Computed values

Compound, Symmetry, Functional, Formation energy [eV atom⁻¹]
Na2CuPS4, I-4, SCAN+rVV10, -0.85